[r2SCAN] IrInCaO6 in P-31c (remark: metallic, and in good metals electrons carry most of the heat): B/G = 2.22, longitudinal sound velocity = 5.03 km/s, vt = 2.67 km/s, average acoustic velocity = 2.98 km/s, Debye temperature (ΘD) = 374 K, minimum lattice thermal conductivity = 1.0 W/mK